* NiPtO₂ (R3̄m, rhombohedral): r2SCAN meta-GGA volumetric mass density 11.15 g/cm3, formation energy with respect to competing phases -86 meV atom⁻¹, cohesive energy per atom 4.93 eV atom⁻¹, DOS at the Fermi level 0.41 per eV per atom
* Dy₃YSe₆ (R3, rhombohedral): r2SCAN meta-GGA volumetric mass density 6.08 g/cm3, formation energy with respect to competing phases 31 meV atom⁻¹
* VW (Fd3̄m, cubic): r2SCAN meta-GGA volumetric mass density 13.37 g/cm3, formation energy with respect to competing phases 2 meV atom⁻¹, cohesive energy per atom 6.40 eV atom⁻¹, DOS at the Fermi level 0.95 per eV per atom
* V₅Pd₂₅Te₈ (I4/m, tetragonal): DFT (PBEsol) volumetric mass density 9.14 g/cm3, formation energy with respect to competing phases 87 meV atom⁻¹, DOS at the Fermi level 0.54 per eV per atom
* GdAg₈Hg₁₅CdGa₇S₃₂ (P1, triclinic): r2SCAN meta-GGA volumetric mass density 6.10 g/cm3, formation energy with respect to competing phases 35 meV atom⁻¹, cohesive energy per atom 2.81 eV atom⁻¹
* Pb₇LaGdTh₇Cl₄₈ (P1, triclinic): r2SCAN+rVV10 volumetric mass density 4.68 g/cm3, formation energy with respect to competing phases 64 meV atom⁻¹, cohesive energy per atom 4.33 eV atom⁻¹
* ordered CsSn₀.₅Ge₀.₅S₂ (P2₁/c, monoclinic): r2SCAN+rVV10 volumetric mass density 3.62 g/cm3, formation energy with respect to competing phases 68 meV atom⁻¹, cohesive energy per atom 3.61 eV atom⁻¹
* Mo₄CoIr₃ (Pmm2, orthorhombic): r2SCAN meta-GGA volumetric mass density 14.75 g/cm3, formation energy with respect to competing phases 56 meV atom⁻¹, cohesive energy per atom 6.28 eV atom⁻¹, DOS at the Fermi level 0.70 per eV per atom